Computed values

interface of SrHf0.5Sn0.5O3 with SrZrO3 (substrate: SrZrO3(001)) by a dielectric-dependent hybrid with spin–orbit coupling -> hole barrier from the first layer into the second -0.119 eV, calculated first layer's gap 6.576 eV, calculated second layer's gap 5.925 eV
interface of BaSn0.75Ti0.25O3 with KTaO3 (substrate: BaSn0.75Ti0.25O3(001)) by a dielectric-dependent hybrid with spin–orbit coupling -> hole barrier from the first layer into the second -0.461 eV, calculated first layer's gap 4.315 eV, calculated second layer's gap 3.549 eV
interface of In0.875Al0.125P0.3125Sb0.6875 with In0.375Al0.625Sb (substrate: In0.4375Al0.5625Sb(001)) by HSE06 with spin–orbit coupling -> hole barrier from the first layer into the second 0.060 eV, calculated second layer's gap 1.186 eV
KTa0.25Nb0.75O3/KNbO3 on NaTa0.25Nb0.75O3(001) by a dielectric-dependent hybrid with spin–orbit coupling -> hole barrier from the first layer into the second -0.047 eV, calculated first layer's gap 3.143 eV, calculated second layer's gap 2.996 eV
interface of CaSnO3 with LaScO3 (substrate: LaScO3(001)) by a dielectric-dependent hybrid with spin–orbit coupling -> hole barrier from the first layer into the second -0.688 eV, calculated first layer's gap 4.529 eV, calculated second layer's gap 6.168 eV
interface of La0.5Bi0.5LuO3 with BaSnO3 (substrate: LaScO3(001)) by a dielectric-dependent hybrid with spin–orbit coupling -> hole barrier from the first layer into the second 1.831 eV, calculated first layer's gap 3.872 eV, calculated second layer's gap 3.431 eV
interface of β-Ga2O3 with β-Al1.25In0.25Ga0.5O3 (substrate: β-Al1.25In0.25Ga0.5O3(010)) by a dielectric-dependent hybrid with spin–orbit coupling (remark: this method failed a lab check: barrier for holes) -> hole barrier from the first layer into the second 0.133 eV
interface of β-Al0.75Ga1.25O3 with β-AlGaO3 (substrate: β-Al0.75Ga1.25O3(010)) by a dielectric-dependent hybrid with spin–orbit coupling (remark: this method failed a lab check: barrier for holes) -> hole barrier from the first layer into the second 0.029 eV
interface of AgTaO3 with Ba0.5Ca0.5TiO3 (substrate: Ba0.5Ca0.5TiO3(001)) by a dielectric-dependent hybrid with spin–orbit coupling -> hole barrier from the first layer into the second 0.296 eV, calculated first layer's gap 3.287 eV, calculated second layer's gap 3.390 eV
interface of ZnO with Mg0.25Zn0.75O (substrate: ZnO(10−10)) by HSE06 with spin–orbit coupling (remark: this method failed a lab check: barrier for holes) -> hole barrier from the first layer into the second 0.236 eV
interface of Zn0.875Cd0.125Se0.1875Te0.8125 with InAs (substrate: InAs(110)) by HSE06 with spin–orbit coupling -> hole barrier from the first layer into the second -0.198 eV, calculated first layer's gap 1.691 eV, calculated second layer's gap 0.300 eV
interface of K0.5Na0.5NbO3 with PbSn0.75Ti0.25O3 (substrate: KTaO3(001)) by a dielectric-dependent hybrid with spin–orbit coupling -> hole barrier from the first layer into the second -0.538 eV, calculated first layer's gap 2.963 eV, calculated second layer's gap 3.398 eV